First-principles data

## La₂Mn₃Cu₉As₇ (P6̄)
PBEsol+DMFT at 600 K with a fixed double counting, paramagnetic results
paramagnet's gap by DMFT: 0.0 eV
largest instantaneous local moment along one axis by DMFT: 3.91 μB
paramagnet's largest lasting local moment along one axis by DMFT: 3.82 μB

## YNiSn₃ (Pbcm)
r2SCAN+DMFT at 600 K with a fixed double counting, paramagnetic results
paramagnet's gap by DMFT: 0.0 eV
mass enhancement by DMFT: 1.07
electronic heat capacity coefficient γ by DMFT, per formula unit: 5.2 mJ/(mol K²)
largest instantaneous local moment along one axis by DMFT: 0.97 μB
paramagnet's largest lasting local moment along one axis by DMFT: 0.05 μB